Calculated properties

Within DD-PBE0 on HSE06 geometries, the F_{O}-V_{Sn} complex in rutile SnO2 (P42/mnm) (charge -2, spin 1/2, about C1 symmetry, nucleus: Sn with 6 O at 1.97 to 2.10 Å, 5.05 Å from the atom with the most spin) (remark: the isotropic part lacks core polarization) is found to have a Fermi contact term of the ¹¹⁹Sn hyperfine interaction of 12.0 MHz and an anisotropic ¹¹⁹Sn hyperfine coupling constant b (A∥ = a + 2b) of -0.87 MHz.